Calculated properties

1. Ti₃N (titanium nitride) [R-3c]: DFT-LDA theoretical Eg 0.00 eV
2. MgCdZn2S4 [P3m1], Al substituting for Cd, 1 in 4: GGA-PBEsol substitutional energy 0.17 eV
3. A15 IrNb₃, Lu_Nb, doped with 2.08% lutetium: HSE D(E) averaged from about 0.4 eV below to about 0.4 eV above EF 0.423 states/eV per atom
4. scheelite-type LuVO4 [I41/a], Se substituting for O, 6.25% Se: HSE cell parameter a 5.079 angstrom, c-axis lattice parameter 11.32 angstrom, mean nearest-neighbor distance dNN of the dopant site 2.251 angstrom, volume change per atom 6.863 %
5. Hf5Ru6Sn [Immm], Sc substituting for Hf (site 2 of 3), 20% Sc: LAK D(E) averaged from about 0.4 eV below to about 0.4 eV above EF 0.298 states/eV per atom
6. Hf₂ZrNi₄Si₄ (hafnium zirconium nickel silicide) [Immm]: HSE mean atomic volume 13.9 Å3/atom
7. La2AlGe2 [P4/mbm], neutral Ge vacancy, 30-atom cell, from the pure elements: HSE (remark: doubtful: it includes the strain energy of another functional's geometry) defect formation enthalpy ΔHf 1.80 eV
8. RbMo₃Se₃ (rubidium molybdenum selenide) [P6₃/m], (0001) slab, 4.5 Å thin film: SevenNet-l3i5 (machine-learned potential) E_surf 0.64 J/m²